DFT results

1. cyclo[C(CH2CH3)(O)CHCHCHCH](ads) + O(ads) → cyclo[C(CH2CH3)(O)CHCCHCH](ads) + OH(ads) on Ir(100): optB88-vdW//rev-vdW-DF2 (remark: the same calculation in rev-vdW-DF2 missed its lab check; the barrier may be too low, as DFT didn't follow the whole path) activation energy relative to the separately adsorbed reactants 1.33 eV